r2SCAN run on β-Ga2O3 (C2/m) with I on 2.78% of the O sites (1.6×10²¹ cm⁻³), periodic array of neutral dopants, site beside 3 Ga (1 of them tetrahedral), at the undoped r2SCAN lattice, no spin-orbit coupling (remark: not checked against measurements; forms that distort the whole host were lower) finished: Ω_cell × rms electron–dopant matrix element Mkk′ for k and k′ 0.67 Å⁻¹ apart at 1.21 eV from the band edge = 78 eV Å³
r2SCAN run on wurtzite Al₀.₆₇Sc₀.₃₃N containing 16.7 at.% lanthanum relative to total cations, (0001) film, biaxial strain ε = -3%, one Al₂₄Sc₁₆La₈N₄₈ quasirandom cell, lowest-lying unconstrained +P to −P path found, 48 f.u. (remark: not checked against measurements) finished: ΔEsw (switching barrier) = 36.9 meV per formula unit
transition-state theory on r²SCAN+rVV10 run on a-TiO₂ slab with 4.1 surface OH per nm², reaction O-H* + Mo(MeCp)(CO)2(NO) → O-Mo(CO)2(NO)* + MeCpH (Mo(MeCp)(CO)2(NO) = dicarbonyl(methylcyclopentadienyl)(nitrosyl)molybdenum), 1.46 nm² slab cell, gas phase at 10 Pa (remark: this method missed its lab check on sticking probabilities; one patch of a glass that a learned potential made) finished: log10(net TOF / s⁻¹) at 150 °C, without competing reactions = -4.2, log10(net TOF / s⁻¹) at 250 °C, without competing reactions = -2.8, log10(net TOF / s⁻¹) at 350 °C, without competing reactions = -2.1, log10(net TOF / s⁻¹) at 450 °C, without competing reactions = -1.8
r²SCAN+rVV10 run on unsupported (011) nanosheet comprising 8 cationic layers of orthorhombic Pca21-ZrO₂, polar direction c, strained -3% along both in-plane directions, no surface passivation, sides designated by the polarization of the bulk-truncated slab (remark: this method missed its lab check; the film left that phase as it relaxed, and what it became depends on the search) finished: deviation of the cation interplanar spacing d_1,2 from its bulk value (planes indexed from the surface with positive polarization charge) = -32.8 %, deviation of the cation interplanar spacing d_2,3 from its bulk value (planes indexed from the surface with positive polarization charge) = 34.4 %, deviation of the cation interplanar spacing d_3,4 from its bulk value (planes indexed from the surface with positive polarization charge) = -24.4 %, deviation of the cation interplanar spacing d_4,5 from its bulk value (planes indexed from the surface with positive polarization charge) = 28.3 %, deviation of the cation interplanar spacing d_5,6 from its bulk value (planes indexed from the surface with positive polarization charge) = -24.5 %, deviation of the cation interplanar spacing d_6,7 from its bulk value (planes indexed from the surface with positive polarization charge) = 34.4 %
HSE06 on r²SCAN geometries run on amorphous In-Ga-Zn oxide (In:Ga:Zn = 5:1:3), O atom (bonded to 2 In and 2 Zn; 2.81 Å from the defect) at an O vacancy holding two H (charge 0; as two H on metals; the missing O was bonded to 3 In and 1 Zn; nearest metals In at 1.9 Å, In at 2.5 Å, In at 2.5 Å, Zn at 2.6 Å and In at 3.6 Å) (remark: such values missed their lab check; a learned potential made the glass) finished: ¹⁷O quadrupole coupling constant (C_Q) = 2.15 MHz
rev-vdW-DF2//r²SCAN+rVV10 run on a-Al₂O₃ slab with 7.2 surface OH per nm², reaction CHO2* + H* → H2 + CO2* at a full inhibitor layer of HCOOH (bound by HCOOH + OH* → CHO2* + H2O; 4.5 per nm²), slab cell with a surface area of 1.11 nm² (remark: r2SCAN+rVV10 missed its lab check on layers' densities and losses; one patch of a glass that a learned potential made; the initial surface has a lower form; the slab has a lower form) finished: energy barrier to reaction = 1.79 eV
binary-encounter-Bethe (BEB) theory on Hartree-Fock orbitals with an ωB97M-V threshold run on gaseous FeMe, name: methyliron (remark: not checked against measurements; Hartree-Fock's electronic state may differ from DFT's) finished: electron-impact ionization rate constant (Maxwellian EEDF, Te = 2 eV) = 7.4e-16 m³/s, electron-impact ionization rate constant (Maxwellian EEDF, Te = 3 eV) = 3.6e-15 m³/s, electron-impact ionization rate constant (Maxwellian EEDF, Te = 5 eV) = 1.6e-14 m³/s, electron-impact ionization rate constant (Maxwellian EEDF, Te = 10 eV) = 6.1e-14 m³/s
LC-ωPBE-D3(BJ)/SMD//B3LYP-D4 run on aqueous cleavage of the Si-O bond of Si(OH)2-O in the ring Si(OH)2O(Si(OH)2O)2 (a cluster model of strained SiO2) by water (helped by H3PO4), 3 extra explicit H2O, [etchant] = 1 M, associative pathway (remark: this method missed its lab check) finished: Gibbs energy change ΔG for forming the prereaction complex from the separated reactants at 25 °C = 12.7 kJ/mol, relative Gibbs energy of TS1 (Si-O formation, 25 °C, separated reactants taken as zero) = 37.3 kJ/mol, Gibbs free energy of the intermediate (adduct) relative to the separated reactants at 25 °C = 34.9 kJ/mol, free energy of the second transition state (Si–O bond breaking and 3 hydrogen transfers) with respect to the isolated reactants at 25 °C = 68.0 kJ/mol, ΔG of the product complex vs. separated reactants (25 °C) = 26.9 kJ/mol
HSE06 on r²SCAN+rVV10 geometries run on In- and Nb-codoped o-HfO₂ (Pca2₁), In at 6.25% and Nb at 6.25% of the cation sublattice, stress-free, single Hf₂₈In₂Nb₂O₆₄ special quasirandom structure, collective polarization reversal through the Pbcm intermediate with oxygen crossing the cation planes finished: calculated VBM–CBM gap (at the transition state) = 4.77 eV
transition-state theory on RPBE//r²SCAN+rVV10 run on α-cristobalite SiO2(101) with 4.9 single silanols per nm², reaction O-AlMeCl* + H2O + H2O → O-AlCl(OH)* + CH4 + H2O (co-reactant's ligand exchange; following O-H* + AlMe2Cl → O-AlMeCl* + CH4; the grafted Al is bonded to one O and one OH of the surface), 1.63 nm² cell (remark: r2SCAN+rVV10 missed its lab check on barriers) finished: log10 of the rate constant in s⁻¹ from the adsorbed state at 100 °C = -1.6, log10 of the rate constant in s⁻¹ from the adsorbed state at 200 °C = 1.2, log10 of the rate constant in s⁻¹ from the adsorbed state at 300 °C = 3.1, log10 of the rate constant in s⁻¹ from the adsorbed state at 400 °C = 4.4
ωB97M-V//r²SCAN+rVV10 run on amorphous Si₃N₄ film surface with NH₂ and NH site densities of 4.3 and 4.3 nm⁻², respectively, H2O adsorbed on a full inhibitor layer of benzenethiol (bound by PhSH + NH2* → C6H5S* + NH3; 3.4 per nm²), slab cell with a surface area of 1.16 nm² (remark: r2SCAN+rVV10 missed its lab check on layers' densities and losses; one patch of a glass that a learned potential made; the slab has a lower form) finished: E_ads of the molecule (negative = bound) = -0.25 eV
rev-vdW-DF2 run on HCO adsorbed on Mo(110) precovered with 1.7 PhEt per nm², 1.75 nm² cell, PhEt: ethylbenzene (remark: the search may have missed a lower arrangement of the layer) finished: net Bader charge of the adsorbate = -1.24 e, adsorbate-induced work function change = 0.01 eV, highest harmonic wavenumber of the adsorbate = 2906 cm^-1
r²SCAN on r²SCAN+rVV10 geometries run on NH₂/H-terminated Si(100)-(2×1) (one of each per dimer, all NH₂ on the same side of the dimer row), C atom (in C5H8O2; bonded to O and 2 C, and to Si of the surface) of reacted acetylacetone (enol) (inserted into a surface Si-Si bond), surface concentration Γ = 0.85 nm⁻² (remark: other products may be lower) finished: ground-state Bader charge of C = -0.09 e, Bader charge of C with the core hole (hole charge included) = -0.80 e, number of electrons gained by the adsorbate on core-hole formation from Bader analysis, which overestimates the charge transfer = 0.35
r2SCAN run on amorphous InGaZnO₄ quenched at 270 K/ps, 13 O atoms (those within 4 Å of the defect) at an O vacancy holding one H (charge -1; as H on metal; the missing O was bonded to 2 In and 1 Zn; nearest metals In at 1.9 Å, In at 2.0 Å, In at 2.6 Å, Ga at 3.2 Å and Ga at 3.3 Å) (remark: not checked against measurements; a learned potential made the glass; metals trap two of the electrons, and in HSE06 such forms are almost never as stable as charge +1; includes a lasting rearrangement of the glass; without the cell's charged background, about 0.2 eV higher per unit of positive charge) finished: average defect-induced change in the initial-state O 1s binding energy of the same atoms = 0.18 eV
r²SCAN-D4//ωB97X-D3(BJ) run on gas-phase ion-pair formation e⁻ + HfF4(NCMe) → HfF3(NCMe)⁺ + F⁻ + e⁻, NCMe: acetonitrile (remark: not checked against measurements) finished: 0 K thermochemical limit for the reaction = 9.05 eV
r2SCAN run on HfO₂ in the polar orthorhombic Pca2_1 phase, (101) growth plane, +2% biaxial strain (remark: not checked against measurements) finished: a-axis length = 5.260 Å, b lattice parameter = 5.130 Å, lattice constant c = 5.066 Å
transition-state theory on optB88-vdW//r²SCAN+rVV10 run on bare (0001) face of ruthenium, reaction [C5H14NSi]* + SiH(NMe2)3 → NMe2* + [C5H14NSi]SiH(NMe2)2* (SiH(NMe2)3 = tris(dimethylamino)silane) at a full inhibitor layer of (dimethylamino)trimethylsilane (bound by SiMe3(NMe2) → SiC5H14N* + ½ H2; 1.9 per nm²), 1.57 nm² slab cell, gas phase at 10 Pa (remark: not checked against measurements; from a constrained structure, not a true saddle; with estimated vibrations) finished: log10 of the first-order rate constant for reaction of the adsorbed species, in s⁻¹, at 250 °C = -29.8
r2SCAN run on amorphous indium gallium zinc oxide (In:Ga:Zn = 1:3:2 in atomic ratio) with interstitial hydrogen, 168-atom cell, configuration 4, Fermi energy at the conduction band edge, ½H₂ reference (remark: a learned potential made the glass; the activation energy is too high, to judge by measurements) finished: E_f + Em (lowest formation energy, long-range migration barrier), q = +1 = 0.39 eV
r²SCAN+rVV10//rev-vdW-DF2 run on SiH₂Br₂* → SiH₂Br* + Br* on the Si-terminated Mo₃Si(110) surface (remark: not checked against measurements) finished: surface reaction energy ΔE, each adsorbate in its own cell = 0.01 eV
r2SCAN run on interstitial C at the Σ3 (111)[1-10] symmetric tilt grain boundary in bcc W, one C atom per 0.17 nm² of boundary, pulled along its normal at 0 K with the lateral lattice held, 30-site bicrystal 4.5 Å across at its narrowest with boundaries 14 Å apart (remark: not checked against measurements) finished: last normal stress before it first gives way = 35.2 GPa
PBE0-D3(BJ)/SMD//B3LYP-D4 run on the aqueous cleavage of the W-O bond of WO2(OH)-OWO2OH (a cluster model of WO3) by acid hydrolysis with H3O⁺, 3 further explicit waters, etchant at 1 mol/L, hydrolysis (remark: this method missed its lab check; probably too high, as the hydronium must stay beside the bond; includes the metal's uptake of water; the metal may hold too few waters; forms with a further bridge, which can be much lower, were left out) finished: Gibbs energy change ΔG for forming the prereaction complex from the separated reactants at 25 °C = 3.7 kJ/mol, relative Gibbs free energy of the W–O cleavage TS at 25 °C (separated reactants = 0) = 52.1 kJ/mol, ΔG of the product complex vs. separated reactants (25 °C) = 25.5 kJ/mol
r2SCAN run on Pb at the Σ5 symmetric tilt grain boundary on the (310) plane with [001] tilt axis in fcc Cu, on the most open Cu site of the GB, 1 solute/0.81 nm² (remark: this method missed its lab check) finished: E_seg relative to a substitutional site in bulk Cu (negative if bound) = -1.39 eV
r²SCAN+rVV10 run on clean Cu₂O(111), ligand transfer O* + SF4 → O-SF3* + F*, which hands F to a top Cu atom (originally bonded to 1 O), A = 1.24 nm² per surface cell (remark: not checked against measurements) finished: adsorption energy of the reactant in the initial state, negative when bound = -0.99 eV, reaction energy relative to the separated reactants, at the most favorable site found = -0.93 eV
transition-state theory on PBE0-D3(BJ) run on gas-phase reaction Ru(EtCp)2 + H2 → Ru(EtCp)H + EtCpH (remark: not checked against measurements; the saddle lies below the separated products; oxidative addition wasn't searched) finished: log10 of the pseudo-first-order rate coefficient (s⁻¹) at 200 °C under 100 Pa of the co-reactant = -26.9, log10 of the pseudo-first-order rate coefficient (s⁻¹) at 300 °C under 100 Pa of the co-reactant = -20.2, log10 of the pseudo-first-order rate coefficient (s⁻¹) at 400 °C under 100 Pa of the co-reactant = -16.1
r2SCAN run on bare Pt(111), one impact of a neutral 6.8 eV Xe atom, incident at 45° from the normal, on a line that passes 0.92 Å from Pt at the top and 1.05 Å from Pt at the top, slab at 0 K, at the moment of the greatest force on the projectile (remark: not checked against measurements; one trajectory, not a mean) finished: potential energy U, with U = 0 for the slab at rest and the projectile infinitely far away = 3.32 eV
r²SCAN ΔSCF on r²SCAN+rVV10 geometries run on p(2×2)-O/Ir(111) (0.25 ML, fcc hollow), C atom (bonded to 3 H and Al; one of 2 alike) of intact adsorbed AlMe2Cl, surface concentration Γ = 0.98 nm⁻² (remark: not checked against measurements; at best metastable, as a reacted form is lower) finished: C 1s binding energy plus the adsorbate-free surface's work function, minus the 1s binding energy of C bonded to 3 H and Al in gaseous AlMe2Cl = -1.75 eV, initial-state part of the C 1s shift (relative to C bonded to 3 H and Al in gaseous AlMe2Cl, after adding the adsorbate-free surface's work function) = -0.13 eV, final-state (screening) part of the C 1s shift (relative to C bonded to 3 H and Al in gaseous AlMe2Cl, after adding the adsorbate-free surface's work function) = -1.62 eV
HSE06 run on sinoite (Si₂N₂O), V_O-V_Si, -3 charge state, S = 1/2, symmetry close to C1 finished: total net spin on nitrogen atoms = 0.27 electrons, total net spin on oxygen atoms = 0.02 electrons, total net spin on silicon atoms = 0.71 electrons
HISS run on a C dangling bond (backed by three Si) near the interface of Al2O3 on 4H-SiC(0001), 1.0 Å into the 4H-SiC from interface 2, the C face, (000-1), of 4H-SiC against Al2O3, total charge +1, reaction: among the atoms of C-H + H on an anion, a step that breaks C-H, O-Al and O-H and forms C-H, O-H and Al-O (remark: one path at one site in one model; a more direct path may be much lower; not checked against measurements) finished: energy barrier from the initial state to the transition state = 2.00 eV, energy of the transition state relative to the final state = 1.48 eV
B2GP-PLYP-D3(BJ)//ωB97X-D3(BJ) run on gas-phase dissociation Al(vinyl)Cl2 → Al(vinyl)Cl + Cl (remark: not checked against measurements) finished: bond dissociation energy D_0 = 5.07 eV
HSE06 on r²SCAN geometries run on amorphous In-Ga-Zn oxide (In:Ga:Zn = 4:2:3), O atom (bonded to 2 In and 1 Ga; to 3 In and 1 Ga without the defect; 3.36 Å from the defect) at interstitial H (charge -1; as a hydroxyl; nearest metals Zn at 2.5 Å, In at 2.7 Å, In at 2.7 Å, In at 2.9 Å and Ga at 3.1 Å) (remark: such values missed their lab check; a learned potential made the glass; it may ionize in a larger cell; metals trap two of the electrons, and in HSE06 such forms are almost never as stable as charge +1; the sign means little, as η is near 1) finished: ¹⁷O quadrupole coupling constant (C_Q) = 4.15 MHz
PBEsol (partly with r²SCAN force constants) + T-matrix and Boltzmann transport run on diamond-cubic Ge (space group Fd-3m), N on Ge's site, charge -1, no free-carrier scattering, 1e20 defects/cm³ (remark: the same calculation in r2SCAN missed its lab check on dopants that give free carriers; from a small supercell, whose images affect the defect strongly; the host's gap nearly or wholly closes in this functional; the force constants are rough) finished: phonon thermal conductivity degradation (T = 300 K) = 25 %, 300 K thermal resistivity rise due to defects = 6.6 m K/kW
B3LYP-D4/C-PCM run on H₃O⁺-assisted hydrolysis of Si(OH)₃–OSi(OH)F₂ (a cluster mimicking SiO₂) at the Si–O bond in water, 3 extra explicit H2O, [etchant] = 1 M, associative pathway (remark: this method missed its lab check; probably too high, as the hydronium must stay beside the bond) finished: free energy difference at 25 °C between the two points that fix the ωB97M-V barrier (upper minus lower) = 94.1 kJ/mol